Computed values

CsRbHfF$_{6}$ [P-31c] by r2SCAN+SOC → electronic band gap at the r2SCAN+SOC level 7.49 eV
RbPbRhF$_{6}$ [Imma] by r2SCAN → electric field gradient V$_{zz}$ at Rh 11.1 ×10²¹ V/m², η of the EFG at Rh 0.17